| crystal | case | method | remark | result |
|---|---|---|---|---|
| gas-phase silylation Hf(N(CH3)2)3Cp + SiH4 → Hf(N(CH3)2)3(SiH3) + CpH | - | ωB97X-D3(BJ) | - | distance between the Hf and C atoms of the reacting bond in the first reactant 2.51 Å; Mayer bond order (MBO) of the reactive Hf–C bond in the first reactant 1.60; Hirshfeld charge of Hf in the first reactant 0.63 e; H–Si bond length (reacting bond, second reactant) 1.48 Å; H–Si Mayer bond order in the second reactant (reacting bond) 0.96 |
| the transition state of the gas-phase reaction Hf(MeCp)2(CH3)2 + SiH(NH2)3 → HfH(MeCp)(CH3)2 + Si(NH2)3(cyclo[C(CH3)CHCHCHCH]) | singlet path; second reactant: a molecular model of a hydride on nitride; surface modeled: silicon nitride | ωB97X-D3(BJ) | another of the model's groups binds in the highest saddle, which may lie too low | length of the breaking Hf–C bond 2.77 Å; Mayer bond order for the Hf-C bond being cleaved 0.44; length of the breaking Si–H bond 1.59 Å; Mayer bond order for the Si-H bond being cleaved 0.57; forming Hf–H bond length 2.12 Å; Mayer bond order between the bond-forming Hf and H atoms 0.36 |
| gas-phase reaction Hf(N(CH3)2)3Cp + cyclo[CH2SiH2CH2SiH2] → Hf(CH2SiH2CH2SiH2(cyclo[CHCHCHCHCH]))(N(CH3)2)3 | second reactant: a molecular model of a carbosilane ring of two Si; surface modeled: a low-k organosilicate | ωB97X-D3(BJ) | - | distance between the Hf and C atoms of the reacting bond in the first reactant 2.51 Å; Mayer bond order (MBO) of the reactive Hf–C bond in the first reactant 1.60; Hirshfeld charge of Hf in the first reactant 0.63 e; Si–C bond length (reacting bond, second reactant) 1.89 Å; Si–C Mayer bond order in the second reactant (reacting bond) 1.03; q_Hirshfeld(Si) at the reaction site in reactant 2 0.34 e |